B4 Pu1 Tc1 in Pbam by r2SCAN -> E_f -0.61 eV per atom